LDA gives a 3-monolayer-thick WSe2 film stacked as AbA CaC AbA (site letters run upward, cations lowercase and anions uppercase, doped between two symmetric gate electrodes, Fermi statistics at 300 K, nuclei fixed) (remark: not checked against measurements) a fraction of carriers in layer 1 from the bottom at an electron density of 1×10¹³ cm⁻² of 0.24, a fraction of carriers in layer 2 from the bottom at an electron density of 1×10¹³ cm⁻² of 0.52, a fraction of carriers in layer 3 from the bottom at an electron density of 1×10¹³ cm⁻² of 0.24, a fraction of carriers in layer 1 from the bottom at an electron density of 3×10¹³ cm⁻² of 0.26, a fraction of carriers in layer 2 from the bottom at an electron density of 3×10¹³ cm⁻² of 0.47 and a fraction of carriers in layer 3 from the bottom at an electron density of 3×10¹³ cm⁻² of 0.26.
rev-vdW-DF2 with spin-orbit coupling predicts that a 3-layer stack of InSe in AbbA CaaC AbbA stacking (site letters run upward, cations lowercase and anions uppercase, doped between two symmetric gate electrodes, Fermi statistics at 300 K, nuclei fixed) (remark: not checked against measurements) has a fraction of carriers in layer 1 from the bottom at an electron density of 1×10¹³ cm⁻² of 0.33, a fraction of carriers in layer 2 from the bottom at an electron density of 1×10¹³ cm⁻² of 0.34, a fraction of carriers in layer 3 from the bottom at an electron density of 1×10¹³ cm⁻² of 0.33, a fraction of carriers in layer 1 from the bottom at an electron density of 3×10¹³ cm⁻² of 0.33, a fraction of carriers in layer 2 from the bottom at an electron density of 3×10¹³ cm⁻² of 0.33 and a fraction of carriers in layer 3 from the bottom at an electron density of 3×10¹³ cm⁻² of 0.33.